ZnWN2 (P63/mmc), (11-20) surface, 7.2 Å film
functional: PBEsol
work function Φ: 4.0 eV

BaSbAs (P2_1/m), (010)-oriented surface, 4.3 Å thick film
functional: PBEsol
work function Φ: 3.8 eV

Sr2Ca (I4/mmm), (110)-oriented surface, 11.6 Å thick film
functional: HSE12
work function Φ: 2.6 eV

Sc3SiTe2 (C2/m), (010)-oriented surface, 18.0 Å thick film
functional: LDA
work function Φ: 3.7 eV

Ta2CS2, neutral point defect V_{S} in a sheet, 35-atom supercell
functional: HSE06
remark: doubtful
work function Φ: 5.5 eV

Hf2ZnSi, slab model of the (010) surface, ~9 Å thick, indexed on the ordered crystal's axes
functional: PBEsol
work function Φ: 4.0 eV

WMoGe4 (Cmmm), (010)-oriented surface, 12.3 Å thick film
functional: LDA
work function Φ: 4.6 eV

IrNiO4, slab model of the (001) surface, thickness ≈ 10 Å, indices referred to the ordered cell, S substituted for the outermost O
functional: PBEsol
work function Φ: 5.5 eV

Ge5Si3C2 (Imm2), (100)-oriented surface, 5.4 Å thick film
functional: HSE06
remark: doubtful: the cells may differ in a second way, such as a distortion that only some of them made, so their differences needn't come from the stated change
work function Φ: 4.8 eV

YSc2Al6 (P6/mmm), (10-10)-oriented surface, 6.7 Å thick film
functional: LDA
work function Φ: 4.5 eV

AgAs2 (P2_1/c), (001)-oriented surface, 11.5 Å thick film
functional: PBEsol
remark: doubtful
work function Φ: 5.0 eV

TaSeTe (P3m1), 2D sheet, 2-layer
functional: r²SCAN+D3(BJ)
remark: doubtful
work function Φ: 4.8 eV

LaY5Sb6 (C2/m), (010)-oriented surface, 6.5 Å thick film
functional: LDA
work function Φ: 4.2 eV

Sc2InN (P6_3/mmc), (10-10)-oriented surface, 14.0 Å thick film
functional: BEEF-vdW
work function Φ: 3.5 eV

Ag2PdO2 (Immm), (010) surface, 6.7 Å film
functional: LAK
work function Φ: 4.9 eV

Ca5Mg4Al (P4/mmm), (110) surface, 8.2 Å film
functional: HSE06
work function Φ: 3.2 eV

BaZn2Si2 (I4/mmm), (100)-oriented surface, 4.4 Å thick film
functional: r²SCAN+SOC
work function Φ: 2.9 eV

Zr2NiZn3 (P63/mmc), (10-10) surface, 4.4 Å film
functional: HISS
work function Φ: 3.4 eV

Ba2Pt, slab model of the (11-20) surface, slab thickness of about 9 Å
functional: HSE06
remark: doubtful: this k-mesh is coarse for a metal
work function Φ: 2.3 eV

Y2ScGe2 (P4/mbm), (100)-oriented surface, 10.9 Å thick film
functional: vdW-DF3-opt1
work function Φ: 3.3 eV

TaPt (P4/mmm), (101) surface, 4.6 Å film
functional: HSE06
work function Φ: 4.7 eV

TiPdNiAl (F-43m), (110)-oriented surface, 6.4 Å thick film
functional: vdW-DF-cx
work function Φ: 4.0 eV

LaPtRhGe2, slab model of the (100) surface, ~8 Å thick, indexed on the ordered crystal's axes
functional: N12
work function Φ: 3.7 eV

LaYRhCu (F-43m), (110)-oriented surface, 4.9 Å thick film
functional: HSE06
work function Φ: 2.5 eV